Computed values

Crystal; Space group; Method; Remark; Result
orthorhombic Ag4Au10ZrHf; Cmmm; GGA-PBEsol; -; volume per atom 17.3 A^3/atom
tetragonal Zn3Ca2; P4/mbm; r²SCAN; doubtful; electronic density of states near the Fermi level (within about 0.2 eV) 0.604 states/eV per atom